| Formula | System | Functional | Remark | Result |
|---|---|---|---|---|
| anatase-type TiO2 | (100) film at -2% biaxial strain, space group Imma | DFT-PBEsol | not checked against measurements | strain energy with respect to the stress-free structure 27.2 meV per formula unit; average in-plane stress (tensile positive) -6.8 GPa |
| rutile TiO2 with 2 Al_Ti and 1 V_O per 16-f.u. cell | lowest arrangement found, (110) film at +1% biaxial strain, space group Cm | DFT-PBEsol | not checked against measurements; the rutile cell can't hold a distortion that may lower it; for one orientation of the dopants | strain energy with respect to the stress-free structure 8.8 meV per formula unit; average in-plane stress (tensile positive) 4.5 GPa |
| rock-salt MgO supercell with 2 of its 16 Mg atoms replaced by Be | one quasi-random cell, (111) film at -1% biaxial strain, space group P1 | DFT-PBEsol | not checked against measurements | strain energy with respect to the stress-free structure 3.9 meV per formula unit; average in-plane stress (tensile positive) -3.5 GPa |
| perovskite SrTiO3 | (110) film at -0.5% biaxial strain, space group C2/m | DFT (LDA) | not checked against measurements | strain energy with respect to the stress-free structure 2.5 meV per formula unit; average in-plane stress (tensile positive) -1.5 GPa |
| perovskite SrTiO3 with 3 Sr replaced by Ba in a supercell of 4 formula units | lowest arrangement found, (111) film at +2% biaxial strain, space group Pm | DFT (LDA) | not checked against measurements; for one orientation of the dopants | strain energy with respect to the stress-free structure 49.0 meV per formula unit; average in-plane stress (tensile positive) 6.2 GPa |
| rutile phase of TiO2 | (001) film strained 25% of the way to the lattice of RuO2, space group P42/mnm | DFT (LDA) | not checked against measurements | strain energy with respect to the stress-free structure 3.2 meV per formula unit; average in-plane stress (tensile positive) -2.7 GPa; imposed biaxial strain (positive values are tensile) -0.67 % |
| rutile TiO2 with 2 Al_Ti and 1 V_O per 8-f.u. cell | lowest arrangement found, (001) film at +2% biaxial strain, space group Cm | r²SCAN+rVV10 | not checked against measurements | strain energy with respect to the stress-free structure 23.2 meV per formula unit; average in-plane stress (tensile positive) 5.7 GPa |
| perovskite SrTiO3 | (111) film clamped to the lattice of SrMoO3, space group Cc | DFT-PBEsol | not checked against measurements; functionals give different space groups | strain energy with respect to the stress-free structure 25.1 meV per formula unit; average in-plane stress (tensile positive) 4.5 GPa; imposed biaxial strain (positive values are tensile) 1.50 % |